Simulation summary

zincblende boron phosphide (F4̄3m), hydrogen dopant on a phosphorus site (H_P), defect charge -1, 1 unpaired spin, with off-site relaxation of H | HSE06 (remark: from a small supercell, whose images affect the defect strongly) | 4th shortest H···B contact distance among B atoms adjacent to H or to its initial position 2.55 angstrom | H–B stretching force constant for the 4th nearest B among the neighbors of H and of its initial site 0.8 eV/Å² | H–P distance for the 2nd to 3rd nearest P atoms among the neighbors of H and of its initial site 2.57 angstrom | longitudinal force constant between H and each of the 2nd to 3rd nearest P atoms neighboring it or its starting site 1.1 eV/Å²